GaN(10-10) (clean surface), F atom (bonded to C; F-C 1.36 Å; one of 2 alike) of intact adsorbed hexafluorobutadiene, at a coverage of 1.01/nm² by r2SCAN ΔSCF on r2SCAN+rVV10 geometries (remark: its lab check passed, but had no case like this) => core-level F 1s binding energy (from the vacuum level of the adsorbate-free surface, calibrated to one measured line) 690.63 eV
clean Si0.5Ge0.5(100)-p(2×2) with buckled dimers, F atom (bonded to Si of the surface) of reacted WF6 (split into F5W (on Ge and Si) and F (on Si)), at a coverage of 0.82/nm² by PBEsol ΔSCF on r2SCAN+rVV10 geometries (remark: its lab check passed, but had no case like this; one random arrangement of the alloy; other products may be lower; less sure, as electrons probably drifted into a level that the hole pulls down) => core-level F 1s binding energy (from the vacuum level of the adsorbate-free surface, calibrated to one measured line) 690.19 eV